Calculated properties

crystal & space group & functional & theoretical minimum direct energy gap [eV] \\
\hline
BiSbTe3 & Pnma & r2SCAN+rVV10 & 0.604 \\
hexagonal Li$_{3}$P & - & GW (G0W0@PBEsol) & 2.926 \\